PET-OMat-S+D3(BJ) (machine-learned potential) gives Bi<sub>6</sub>TeSe<sub>5</sub> (P3m1) a heat of formation of -0.30 eV atom⁻¹. PET-OMAD-S (machine-learned potential) predicts that NbMoSSe<sub>3</sub> (P3m1) (remark: doubtful: it includes the strain energy of another functional's geometry) has a heat of formation of -0.84 eV atom⁻¹. r2SCAN meta-GGA gives ScLuAl2O6 (P-3m1) a heat of formation of -3.64 eV atom⁻¹. DFT (PBEsol) gives Ru<sub>4</sub>HfTiSi<sub>4</sub> (P4/mmm) a heat of formation of -0.65 eV atom⁻¹.